First-principles data

According to harmonic transition-state theory on rev-vdW-DF2, surface decomposition of Al(CH$_3$)$_2$ClI* to Al(CH$_3$)$_2$Cl* + I* on the Al termination of Al$_3$Ta(110) (remark: this method missed its lab check on barriers; an earlier saddle may be higher; only an estimate, as no saddle converged) has a lg(k$_{fwd}$/s⁻¹) at 200 °C of 11.2, a lg(k$_{fwd}$/s⁻¹) at 300 °C of 11.2, a lg(k$_{fwd}$/s⁻¹) at 400 °C of 11.2 and a log10 of the site-normalized backward rate constant in s⁻¹ at unit coverages, 300 °C of 8.5.
According to DD-PBE0, V_O in a-In-Ga-O (In:Ga = 3:1) (mean over sites, E$_F$ = E$_c$, versus ½O$_2$) (remark: a learned potential made the glass; not checked against measurements; some of its traps are shallow in r2SCAN, and may ionise in a larger cell) has a formation energy in charge state 0 of 3.55 eV.